According to PBE, a Ti-for-Ga substitution (site 1 of 5) in Ga5AlAs6 (P3m1) (1 of 15 replaced) has a unit-cell parameter a of 4.074 Å, a c of 20.12 Å, a ⟨d⟩ from the doped site to its 4 NNs of 2.509 Å and a change in average atomic volume of 0.904 %.
At the PBEsol level, scandium orthoaluminate (R3c) shows a unit-cell parameter a of 5.066 Å, a c of 13.16 Å, a mass density of 4.085 g/cm^3, an avg. NN distance r_NN of 1.913 Å and a mean bond length at the Al site for 6-fold coordination of 1.924 Å. Measurements on ScAlO3 (perovskite, Pnma) find a density of 4.28 g/cm³.
At the PBEsol level, an Au-for-Zn substitution in ordered Mg0.5Zn0.5O (R-3m) (biaxial ε_∥ = -1.5% in (0001) ({111} in cubic indices), 6.25% Au) shows a unit-cell parameter a of 2.962 Å, a c of 14.87 Å, a ⟨d⟩ from the doped site to its 6 NNs of 2.257 Å and a change in average atomic volume of 0.865 %.
At the r2SCAN level, Zn substituting for Al in AlBNSb (R3m) (14.3% Zn) shows a unit-cell parameter a of 3.413 Å, a c of 17.38 Å, a ⟨d⟩ from the doped site to its 3 NNs of 2.219 Å and a change in average atomic volume of 0.460 %.
According to PBEsol, ordered Cd0.5Zn0.5Te (P-4m2) has a unit-cell parameter a of 4.413 Å, a c of 6.306 Å, a mass density of 5.854 g/cm^3, an avg. NN distance r_NN of 2.678 Å and a mean bond length at the Zn site for 4-fold coordination of 2.642 Å.
At the PBEsol level, In2YAlN4 (Pm) shows a unit-cell parameter a of 5.433 Å, a b lattice parameter of 3.471 Å and a c of 6.159 Å.
According to PBE+D3(BJ), a Sb-for-Se substitution (next to 3 W) in WMo3S6Se2 (P3m1) (1 of 6 replaced) has a unit-cell parameter a of 3.178 Å, a c of 24.65 Å, a ⟨d⟩ from the doped site to its 3 NNs of 2.808 Å and a change in average atomic volume of 0.528 %.
According to PBEsol, ordered InP0.2As0.8 (I-4) has a unit-cell parameter a of 9.556 Å and a c of 6.046 Å.
At the PBE level, Si2TeS3 (C2) shows a unit-cell parameter a of 10.45 Å, a b lattice parameter of 5.747 Å and a c of 6.145 Å.
At the PBE+D3(BJ) level, BiSb3Te6 (Cm) shows a unit-cell parameter a of 15.32 Å, a b lattice parameter of 4.261 Å, a c of 9.610 Å, a mass density of 7.111 g/cm^3, an avg. NN distance r_NN of 2.923 Å and a cell angle beta (conventional cell) of 94.29 °.
According to PBE+D3(BJ), ZrSnS2Se2 (Pm) has a unit-cell parameter a of 5.905 Å, a b lattice parameter of 3.697 Å and a c of 6.559 Å.
At the PBEsol level, a Sb-for-Ru substitution in ruthenium oxide (I41/amd) (doped with 10% antimony) shows a unit-cell parameter a of 3.834 Å, a c of 9.805 Å, a ⟨d⟩ from the doped site to its 6 NNs of 2.046 Å and a change in average atomic volume of 1.466 %.
At the r2SCAN level, ordered Hf0.5Zr0.5O2 (Cmmm) shows a unit-cell parameter a of 6.842 Å, a b lattice parameter of 6.858 Å, a c of 3.233 Å, a mass density of 7.307 g/cm^3, an avg. NN distance r_NN of 2.085 Å and a shortest interatomic contact of 2.077 Å.
At the r2SCAN level, SnSi3O8 (Cmmm) shows a unit-cell parameter a of 6.021 Å, a b lattice parameter of 6.212 Å and a c of 5.657 Å.
At the PBEsol level, a Na-for-Ca substitution (4-fold site) in orthorhombic dicalcium silicide (1 of 16 replaced) shows a unit-cell parameter a of 7.258 Å, a b lattice parameter of 4.808 Å, a c of 8.998 Å, a ⟨d⟩ from the doped site to its 4 NNs of 3.025 Å and a change in average atomic volume of -1.490 %.
According to r2SCAN, ordered MgSe0.5Te0.5 (Pmn21) has a unit-cell parameter a of 4.381 Å, a b lattice parameter of 7.643 Å and a c of 7.100 Å.
According to PBE+D3(BJ), antimony(III) sulfide (R-3m) (at a (0001) biaxial strain of -0.5%) has a unit-cell parameter a of 3.863 Å and a c of 27.33 Å.
According to PBEsol, As substituting for Te (site 6 of 6) in MgZn5Te6 (P1) (1 in 12) has a unit-cell parameter a of 4.231 Å, a b lattice parameter of 7.099 Å, a c of 11.47 Å, a ⟨d⟩ from the doped site to its 4 NNs of 2.471 Å and a change in average atomic volume of -2.055 %.
According to PBEsol, an Al-for-Si substitution in zinc metasilicate (R32) (1 of 8 replaced) has a unit-cell parameter a of 4.914 Å, a c of 12.83 Å, a ⟨d⟩ from the doped site to its 6 NNs of 1.919 Å and a change in average atomic volume of 0.721 %.
At the PBE level, Ga4NAs3 (I-42m) shows a unit-cell parameter a of 5.466 Å, a c of 10.75 Å, a mass density of 5.352 g/cm^3, an avg. NN distance r_NN of 2.201 Å and a mean shortest distance from Ga to any other atom of 2.033 Å.
At the PBE level, ordered ZnSe0.25Te0.75 (R3m) shows a unit-cell parameter a of 4.300 Å and a c of 42.02 Å.
According to PBE, InGaO3 (R3m) has a unit-cell parameter a of 3.353 Å, a c of 18.45 Å, a mass density of 6.447 g/cm^3, an avg. NN distance r_NN of 2.014 Å and a mean bond length at the Ga site for 5-fold coordination of 1.961 Å.
According to PBE, HfZr2TiO8 (Pm) has a unit-cell parameter a of 5.414 Å, a b lattice parameter of 3.464 Å and a c of 7.621 Å.
According to PBEsol, AuLiTe4 (P2/c) has a unit-cell parameter a of 8.901 Å, a b lattice parameter of 4.379 Å, a c of 10.01 Å, a mass density of 7.217 g/cm^3, an avg. NN distance r_NN of 2.698 Å and a cell angle beta (conventional cell) of 122.6 °.